{"formula": "monoclinic Ta2Re4W", "sg": "#12", "xc": "r2SCAN", "a [Å]": 9.515, "b lattice parameter [Å]": 4.434, "c-axis lattice parameter [Å]": 5.249, "crystal density [g/cm^3]": 19.46, "mean nearest-neighbour (NN) spacing [Å]": 2.710, "conventional-cell β [deg]": 96.01}
{"formula": "trigonal Hf3ZrSe3Te5", "sg": "#156", "case": "under 2 GPa", "xc": "r²SCAN+D3(BJ)", "a [Å]": 3.840, "c-axis lattice parameter [Å]": 25.40, "crystal density [g/cm^3]": 7.686, "mean nearest-neighbour (NN) spacing [Å]": 2.759, "minimum distance from Te to its nearest neighbors [Å]": 2.844, "longest center-to-vertex distance in the Te coordination polyhedron [Å]": 2.894}
{"formula": "willemite-type zinc germanate", "case": "-1% [0001] uniaxial strain", "xc": "PBEsol", "elastic strain energy [meV/atom]": 0.678, "uniaxial stress (tension positive) [GPa]": -1.628}
{"formula": "monoclinic Cs4MgCdGe2", "sg": "#12", "xc": "PET-MAD-S 1.6+D3(BJ) (machine-learned potential)", "Voigt–Reuss–Hill shear modulus [GPa]": 7.19, "Young's modulus E in the Hill approximation [GPa]": 18.30, "Hill-averaged Poisson ratio": 0.273, "speed of sound (longitudinal, polycrystalline) [km s⁻¹]": 2.365, "polycrystalline transverse sound velocity [km s⁻¹]": 1.321, "Θ_D (elastic) [K]": 127.0}